MACE-MPA-0 (machine-learned potential) predicts that Al2GaInSe6 (space group Cm, no. 8) has a lowest optical phonon at the zone centre (negative if imaginary) of 41.47 cm⁻¹.
DFT-PBE predicts that WNbTa2O8 (space group C2/m, no. 12) (+2.4% biaxial strain in the (001) plane, other dimensions held) (remark: doubtful) has an energy relative to the unstrained cell of 20.86 meV/atom.
DFT (LDA) predicts that InN (+1.5% uniaxial strain along [1-100]) has a calculated band gap of 0.00 eV. As measured, unstrained InN (P63mc) has a band gap of 0.7 eV (300 K, direct).
DFT-r2SCAN predicts that B2 FeRh (space group Pm-3m) (-4.5% biaxial strain in the (001) plane) has a density of states within about 0.2 eV of the Fermi level of 0.725 states/eV per atom, a mean Fermi velocity of 3.807 10⁵ m/s, a spin polarisation near the Fermi level of -73.28 %, a largest spin moment on one atom of 3.346 μB, an energy relative to the unstrained cell of 41.69 meV/atom and a mean in-plane stress, positive in tension of -9.181 GPa. Experiment gives unstrained FeRh (CsCl type, Pm-3m) an ordered moment of 3.17 μB (for Fe, ferromagnetic state above 320 K, near-equiatomic).